{"compound": "SnSiTe3", "space_group": "P-31m", "system": "(0001) biaxial strain, ε∥ = +1.5%, ε⊥ = 0", "method": "rev-vdW-DF2", "theoretical band gap [eV]": 0.00}
{"compound": "Cu5Pt3", "space_group": "P4mm", "method": "DFT-r2SCAN", "density of states within about 0.2 eV of the Fermi energy [states/eV per atom]": 0.494}